crystal	space group	case	theory	computed band gap [eV]
MnFe2Ni8	C2/m	+2.4% strain applied along the [100] axis	r2SCAN	0.00
Fe3Ni7	C2/m	+4.5% equibiaxial strain in (001), other strain components zero	HSE06	0.00